DFT results

rutile-type ferrous fluoride, at 300 K / r2SCAN+U / 3rd-order/2nd-order force ratio in percent for thermal displacements with classical statistics: 23 / four-phonon share of heat-carrying phonon scattering in per cent: 15 / percentage of lattice thermal conductivity from wave-like tunnelling: 3
ZnCd2MgSe4 (I-4, No. 82), n-type carriers / r2SCAN+SOC / 600 K Seebeck coefficient when doped to 1e+18 carriers per cubic centimeter: -339 uV/K / 600 K Seebeck coefficient when doped to 1e+19 carriers per cubic centimeter: -159 uV/K / 600 K Seebeck coefficient when doped to 1e+20 carriers per cubic centimeter: -49 uV/K
BaYAgS3 (Cmcm) / DFT-r2SCAN / Froehlich coupling parameter of the electron polaron: 2.03 / binding energy of the electron polaron: 63 meV / electron-polaron mass m_pol: 1.1 m_0 / dimensionless Fröhlich hole–phonon coupling constant: 2.08 / polaronic binding energy of a hole: 65 meV / polaron-renormalized hole effective mass: 1.1 m_0
SnCdSbAs (I212121, No. 24) / r2SCAN+rVV10 / one-dimensional rms displacement of Cd atoms at 0 K: 0.048 angstrom / one-dimensional rms displacement of Sn atoms at 0 K: 0.041 angstrom / one-dimensional rms displacement of Sb atoms at 0 K: 0.041 angstrom / one-dimensional rms displacement of As atoms at 0 K: 0.045 angstrom
TiAg2SrS4 (I222, No. 23) / DFT-r2SCAN / Froehlich coupling parameter of the electron polaron: 1.67 / binding energy of the electron polaron: 39 meV / dimensionless Fröhlich hole–phonon coupling constant: 0.918 / polaronic binding energy of a hole: 21 meV / polaron-renormalized hole effective mass: 0.35 m_0 / effective longitudinal optical phonon frequency: 23 meV
Cu4HfSe4 (I-42m), at 300 K / DFT-r2SCAN / 50% thermal conductivity accumulation frequency: 30 cm-1 / 90% thermal conductivity accumulation frequency: 68 cm-1
Sc6TeO12 (R-3, No. 148), hole-type charge carriers / r2SCAN+SOC / maximum S²σ/τ at 300 K: 19 ×10¹⁰ W/(m K² s) / maximum S²σ/τ at 600 K: 24 ×10¹⁰ W/(m K² s) / maximum S²σ/τ at 900 K: 26 ×10¹⁰ W/(m K² s)
AlNiYb (P-62m, No. 189) / DFT-r2SCAN / phonon cutoff energy: 39 meV